| compound | system | functional | center-to-ligand d_min(Ru–P) [angstrom] | longest center-to-ligand Ru–P distance [angstrom] | min ∠P-Ru-P [°] | largest ∠P–Ru–P [°] |
|---|---|---|---|---|---|---|
| gaseous Ru(PF3)5⁻ | doublet, anion of: pentakis(trifluorophosphine)ruthenium | ωB97X-D3(BJ) | 2.164 | 2.579 | 86 | 179 |